We ran SevenNet-l3i5 (machine-learned potential) on Te-site Bi (site 2 of 3) in HgZn5Se3Te3 (Cm) (substituted fraction x = 1/9) and found that its ΔE_sub is 1.6 eV.